DFT-HSE06 run on MgCd2HgTe4 (Pm) finished: calculated largest Eg near the Fermi energy = 1.284 eV, calculated E_LUMO − E_HOMO = 1.284 eV
DFT-HSE06 run on Ca5Ge3O (Fmmm), In incorporated on the Ge sublattice (In_{Ge}) (site 3 of 3), site fraction 1/12 finished: DOS within ~0.4 eV of EF = 0.378 states/eV per atom
DFT-HSE06 run on Sc2ZrAl5 (I4/mmm), (100) surface, 10.2 Å film finished: calculated band gap Eg = 0.0 eV
PBEsol+DMFT run on Ni4Au2Cu3 (C2/m) finished: calculated band gap Eg = 0.0 eV